According to RPBE//rev-vdW-DF2, the reaction NiCl2(g) → Ni(s) + Cl2(g) (remark: this method missed its lab check, putting depositions too far uphill) has an electronic energy of reaction of 0.85 eV, a free energy of reaction, ΔGr, at 200 °C and a partial pressure of 1 bar for each gas of 1.04 eV, a free energy of reaction, ΔGr, at 300 °C and a partial pressure of 1 bar for each gas of 1.08 eV and a free energy of reaction, ΔGr, at 400 °C and a partial pressure of 1 bar for each gas of 1.12 eV. According to ωB97M-V//ωB97X-D3(BJ), gaseous GaBr3(thf) (name: tribromo(tetrahydrofuran)gallium) has a cation relaxation energy (E_relaxed − E_neutral geometry) of -0.84 eV. According to r2SCAN, an SnS-type monolayer of SnTe (at -4% biaxial strain, uniform polarization reversal at fixed lattice) (remark: not checked against measurements) has a FE switching barrier height of 0.35 meV per 4-atom cell. According to a collision-limit estimate on ωB97M-V//PBE0-D3(BJ), the gas-phase reaction AuBr → Au + Br (remark: not checked against measurements) has a log10 of an upper bound on the high-pressure rate constant in s⁻¹ at 200 °C of -12.8, a log10 of an upper bound on the high-pressure rate constant in s⁻¹ at 300 °C of -8.1 and a log10 of an upper bound on the high-pressure rate constant in s⁻¹ at 400 °C of -4.7. At the transition-state theory on ωB97M-V//PBE0-D3(BJ) level, the gas-phase reaction WF4 + NH3 → WF3(NH2) + HF (remark: not checked against measurements; spin-contaminated; the barrier from the reactants' complex may be much higher) shows a base-10 logarithm of the per-molecule reaction rate in s⁻¹ at 200 °C and p(co-reactant) = 100 Pa of -3.7, a base-10 logarithm of the per-molecule reaction rate in s⁻¹ at 300 °C and p(co-reactant) = 100 Pa of -2.5 and a base-10 logarithm of the per-molecule reaction rate in s⁻¹ at 400 °C and p(co-reactant) = 100 Pa of -1.7. At the rev-vdW-DF2//r2SCAN+rVV10 level, the reaction Si-H* + Hf(NMe2)4 → Si-Hf(NMe2)3* + HNMe2 (Hf(NMe2)4 = tetrakis(dimethylamido)hafnium) on dimerized (100) face of Si0.5Ge0.5 (2×1 reconstruction, every dimer atom singly H-terminated) (1.22 nm² cell) (remark: not checked against measurements; one random arrangement of the alloy) shows a reaction energy to the adsorbed products, relative to the separated reactants of -0.61 eV, a reaction energy between isolated reactants and isolated products of -0.15 eV and a byproduct desorption energy, E_des of 0.46 eV. At the ωB97M-V//r2SCAN+rVV10 level, the reaction SiHCl(g) + H* → SiH2Cl* (insertion in a surface bond) at a surface Si atom on hydrogen-covered 4H-SiC(0001) (0.98 nm² cell) (remark: not checked against measurements) shows a pre-reaction adsorption energy, negative when bound of -0.36 eV and an energy change on going from the separated reactants to the product of -1.82 eV. According to r2SCAN, a Ga atom (neighbours O at 1.83, 1.84 and 1.92 Å; H at 1.55 Å; nearest metal Ga at 3.03 Å; 1.55 Å from the defect) at an O vacancy holding one H (charge 0; as H on metal; the missing O was bonded to 3 Ga; nearest metals Ga at 1.9 Å, Ga at 1.9 Å, Ga at 2.0 Å, Ga at 3.6 Å and Zn at 3.7 Å) in amorphous GaZnO_x (Ga/Zn = 5/1) (remark: not checked against measurements; a learned potential made the glass; this method's Ga and In couplings were 30 to 70% too small in two measured radicals; the isotropic part lacks core polarization; this form is never the stable one in HSE06) has a ⁶⁹Ga isotropic hyperfine coupling constant of 202 MHz, a ⁶⁹Ga hyperfine tensor principal component with the smallest absolute value of 189 MHz, an intermediate-magnitude principal component of the gallium-69 hyperfine interaction of 191 MHz and a principal ⁶⁹Ga hyperfine coupling constant of largest magnitude of 225 MHz.